DFT results

actinium oxide iodide (AcOI) (space group Imm2)
functional: r2SCAN+rVV10
volume: 28.4 Å³/atom